Simulation summary

According to r2SCAN+rVV10, a free-standing (101) film of 6 cation layers cut from tetragonal (P42/nmc) HfO2 (indexed on a 3.6 × 3.6 × 5.2 Å cell, with 2 H2O taken up on each face, doped with 2 La for Hf and 1 O vacancy per 45 Å² cell, dopants in the outermost cation layer at the face with the lower vacuum level before doping) (remark: not checked against measurements; includes the doped film's leaving its phase; includes a lasting rearrangement of the host; sensitive to the arrangement of H) has a mean change on doping in the bond vectors of cation layer 1, counted from the face with the higher vacuum level before doping of 0.07 Å, a mean change on doping in the bond vectors of cation layer 2, counted from the face with the higher vacuum level before doping of 0.19 Å, a mean change on doping in the bond vectors of cation layer 3, counted from the face with the higher vacuum level before doping of 0.33 Å, a mean change on doping in the bond vectors of cation layer 4, counted from the face with the higher vacuum level before doping of 0.39 Å, a mean change on doping in the bond vectors of cation layer 5, counted from the face with the higher vacuum level before doping of 0.47 Å and a mean change on doping in the bond vectors of cation layer 6, counted from the face with the higher vacuum level before doping of 0.93 Å.

According to r2SCAN+rVV10, a free-standing (001) slab of polar orthorhombic (Pca21) ZrO$_{2}$ with 6 cation layers (polar axis c, 1×2 cell, with 2 × (OH⁻ added on the positive face and H⁺ added on the negative face), doped with 1 Hf for Zr per 53 Å² cell, dopants in the outermost cation layer at the polarization's negative face) (remark: not checked against measurements) has a mean bond-vector displacement upon doping in cation plane 1, counted from the positive polarization face of 0.00 Å, a mean bond-vector displacement upon doping in cation plane 2, counted from the positive polarization face of 0.00 Å, a mean bond-vector displacement upon doping in cation plane 3, counted from the positive polarization face of 0.00 Å, a mean bond-vector displacement upon doping in cation plane 4, counted from the positive polarization face of 0.00 Å, a mean bond-vector displacement upon doping in cation plane 5, counted from the positive polarization face of 0.01 Å and a mean bond-vector displacement upon doping in cation plane 6, counted from the positive polarization face of 0.03 Å.